Computed values

wurtzite AlN with Zn on 8.33% of the cation sites and Si on 8.33% of the cation sites, (0001) film at +1% biaxial strain, one quasi-random Al40Zn4Si4N48 cell
functional: PBEsol
remark: not checked against measurements
static dielectric constant perpendicular to c at fixed strain: 8.86
κ33 (static, fixed strain): 10.46

wurtzite-structure AlN with an overall cation-site Sc fraction of 41.7% and the dopants placed only in every other basal plane, Al28Sc20N48 supercell, zero stress
functional: HSE06
static dielectric constant perpendicular to c at fixed strain: 9.84
κ33 (static, fixed strain): 11.68

wurtzite GaN with Mg on 16.7% of the cation sites and Ge on 16.7% of the cation sites, stress-free, one quasi-random Ga32Mg8Ge8N48 cell
functional: PBEsol
remark: not checked against measurements
static dielectric constant perpendicular to c at fixed strain: 10.29
κ33 (static, fixed strain): 11.34

wurtzite GaN with 8.33% Li and 8.33% Nb on the cation sublattice, cell and ions relaxed to zero stress, single Ga40Li4Nb4N48 SQS cell
functional: LDA
remark: not checked against measurements
static dielectric constant perpendicular to c at fixed strain: 11.55
κ33 (static, fixed strain): 16.44

wurtzite AlN with 8.33% Zn and 8.33% Zr on the cation sublattice, (0001) film, +2% biaxial strain, one Al40Zn4Zr4N48 SQS
functional: r²SCAN
remark: not checked against measurements
static dielectric constant perpendicular to c at fixed strain: 9.25
κ33 (static, fixed strain): 12.39

wurtzite AlN:Si with 6.25% cation-site substitution and 2.08% of cation sites vacant for charge compensation, (0001) film, -2% biaxial strain, one Al44Si3N48 SQS
functional: r²SCAN
remark: not checked against measurements
static dielectric constant perpendicular to c at fixed strain: 7.65
κ33 (static, fixed strain): 9.00

In-doped wurtzite AlN with In on 8.33% of cation sites, (0001) film, +3% biaxial strain, one Al44In4N48 SQS
functional: r²SCAN
remark: not checked against measurements
static dielectric constant perpendicular to c at fixed strain: 8.74
κ33 (static, fixed strain): 10.12

wurtzite AlN with 12.5% Mg and 12.5% Ge on the cation sublattice, cell and ions relaxed to zero stress, single Al36Mg6Ge6N48 SQS cell
functional: LDA
static dielectric constant perpendicular to c at fixed strain: 8.49
κ33 (static, fixed strain): 9.87